We ran r²SCAN on ThMoB4 (space group Cmmm, orthorhombic) and found that its largest atomic moment is 0.21 μB, its magnetisation is 0.06 T, its size of the spin polarisation at Fermi level is 16 % and its lead of parallel spins over the best other order is 0.0 meV per magnetic atom. We ran r2SCAN+rVV10 on Li2Mn(OH)6 (space group R3) (remark: the magnetic order is undecided) and found that its largest atomic moment is 2.55 μB, its magnetisation is 0.34 T and its lead of parallel spins over the best other order is 0.0 meV per magnetic atom. When Cr2ThO4 (space group I4_1/a, tetragonal) is calculated with HSE, the largest atomic moment is 2.94 μB, the magnetisation is 0.00 T and the lead of parallel spins over the best other order is -231 meV per magnetic atom. When Zn2Ni3TeO8 (space group R-3m, rhombohedral) is calculated with r²SCAN, the largest atomic moment is 1.62 μB, the magnetisation is 0.00 T and the lead of parallel spins over the best other order is -7 meV per magnetic atom. We ran r²SCAN on K2BeFeO4 (space group I-4) and found that its largest atomic moment is 2.88 μB, its magnetisation is 0.00 T and its lead of parallel spins over the best other order is -16 meV per magnetic atom. When Na2MnF5 (space group P4/mmm, tetragonal) is calculated with r2SCAN+U, the largest atomic moment is 3.27 μB, the magnetisation is 0.00 T and the lead of parallel spins over the best other order is -58 meV per magnetic atom. When La5Sm3Mg2Cu2 (space group F-43m, cubic) is calculated with r²SCAN (remark: 4f moments left out; the magnetic order is undecided), the largest atomic moment is 0.04 μB, the magnetisation is 0.02 T and the size of the spin polarisation at Fermi level is 15 %. We ran r²SCAN on Eu3TlO (space group Pm-3m) and found that its largest atomic moment is 6.68 μB, its magnetisation is 0.00 T, its size of the spin polarisation at Fermi level is 0.0 % and its lead of parallel spins over the best other order is -3 meV per magnetic atom. When GdPdAgIn (space group F-43m, cubic) is calculated with r²SCAN, the largest atomic moment is 7.11 μB, the magnetisation is 0.00 T, the size of the spin polarisation at Fermi level is 0.0 % and the lead of parallel spins over the best other order is -1 meV per magnetic atom. We ran r²SCAN on La3Y2Sb3As (space group P63/mcm) and found that its largest atomic moment is 0.50 μB, its magnetisation is 0.12 T, its size of the spin polarisation at Fermi level is 18 % and its lead of parallel spins over the best other order is 30 meV per magnetic atom. We ran r²SCAN on MnFeSiN3 (space group C2) and found that its largest atomic moment is 3.57 μB and its magnetisation is 0.00 T. When K3CrCl5 (space group C2/c, monoclinic) is calculated with r2SCAN+U+rVV10 (remark: the magnetic order is undecided), the largest atomic moment is 3.41 μB, the magnetisation is 0.20 T and the lead of parallel spins over the best other order is 0.0 meV per magnetic atom.